Task: estimate the mBJ result for Ag2NbO6Ta [Amm2, No. 38].
Answer: electron effective mass 1.72 m_e

Task: estimate the DFT-PBE result for AlLaO6Y2 [P3m1, No. 156] (lattice fixed to that of LaScY2O6).
Answer: electron effective mass 0.56 m_e

Q: What does optB88-vdW give for Ga2SSe [P-6m2, No. 187] (uniaxial strain ∥ [1-100]: -1%)?
A: The electron effective mass is 0.15 m_e.

Q: What does DFT-PBEsol give for AlLaO3 [Imma, No. 74] (ε_biax = +1.2% in the (001) plane)?
A: The electron effective mass is 0.64 m_e.

Q: What does RPBE give for AgCrO2 [P2/m, No. 10] (remark: doubtful)?
A: The electron effective mass is 0.85 m_e.

Task: estimate the DFT (r2SCAN) result for Sc3Ga2Al3N8 [Pm].
Answer: electron effective mass 0.31 m_e

Q: What does PBE+D3(BJ) give for MgO2Sn [P4mm, No. 99] (external pressure of 2 GPa)?
A: The electron effective mass is 0.46 m_e.

Q: What does DFT-PBE give for AsBiRb6 [P4/mmm, No. 123] (external pressure of 3 GPa)?
A: The electron effective mass is 0.12 m_e.

Q: What does DFT (LDA) give for S6Se4W5 [Cm, No. 8] (ε_biax = -1.6% in the (001) plane) (remark: doubtful)?
A: The electron effective mass is 0.55 m_e.

Task: estimate the DFT-PBE result for Zn2TiSnO6 [C2/m].
Answer: electron effective mass 0.40 m_e

Q: What does DFT-PBEsol give for CdO6Ta2 [P42/mnm, No. 136]?
A: The electron effective mass is 1.33 m_e.

Q: What does r2SCAN+rVV10 give for Ga5InN6 [P3m1, No. 156]?
A: The electron effective mass is 0.16 m_e.

Task: estimate the GFN1-xTB (tight binding) result for C5Si4Sn [P3m1, No. 156] (uniaxial strain ∥ [1-100]: -3%).
Answer: electron effective mass 0.69 m_e

Q: What does DFT-PBEsol give for BiIn3O6 [R3, No. 146] (ε_biax = -1% in the (0001) plane)?
A: The electron effective mass is 0.77 m_e.

Q: What does TPSS give for InN3ScY [P3m1, No. 156]?
A: The electron effective mass is 0.46 m_e.

Task: estimate the PBE+D3 result for Br2ClCsPb [P4/mmm, No. 123].
Answer: electron effective mass 0.21 m_e

Q: What does DFT-PBEsol give for Hf2O8SnZr [Pm, No. 6]?
A: The electron effective mass is 0.55 m_e.

Task: estimate the DFT-PBE result for O2Sn [Pbcn, No. 60] (lattice fixed to that of TiO2).
Answer: electron effective mass 0.23 m_e
Measurements on unstrained O2Sn (P42/mnm) find an electron mass of 0.3 m_e (density-of-states).

Q: What does PBE+D3(BJ) give for Cl3Sc [R-3, No. 148] (ε_biax = +1.5% in the (0001) plane) (remark: doubtful)?
A: The electron effective mass is 5.09 m_e.

Q: What does LAK give for Pd3Rb2Te4 [Fddd, No. 70] (lattice fixed to that of Rb2Pd3Se4) (remark: doubtful: the gap is so narrow that the bands may be inverted)?
A: The electron effective mass is 0.50 m_e.

Task: estimate the DFT (LDA) result for α-AlF3 [R-3c, No. 167].
Answer: electron effective mass 0.54 m_e

Task: estimate the DFT (r2SCAN) result for MoO6Te [P4/mbm, No. 127] (external pressure of 20 GPa) (remark: doubtful).
Answer: electron effective mass 0.18 m_e

Q: What does DFT-PBEsol give for pyrite-type RuS2 [Pa-3, No. 205] (external pressure of 6 GPa)?
A: The electron effective mass is 0.33 m_e.

Task: estimate the GLLB-SC result for tetragonal BaO2.
Answer: electron effective mass 0.57 m_e